interstitial Ru in organosilicate glass (SiCOH) with a CH3/Si ratio of 2/3, charge -1, Fermi level at the gap centre, ⟨lowest-energy site⟩ averaged over the simulation cells by r²SCAN (remark: not checked against measurements; the glass is a bond-switching model) → solution energy (against bulk Ru) 5.85 eV, solution energy (against a free Ru atom) -0.42 eV
a-Al2O3, one Kr atom, guest in the most stable position of one cell, its centre 2.25 Å from the nearest atom of the empty glass, nearest guest–host pair Kr–O at 2.58 Å by rev-vdW-DF2 on r²SCAN+rVV10 geometries (remark: not checked against measurements; a learned potential made the glass) → solution energy (from the free gas, negative if bound) 1.71 eV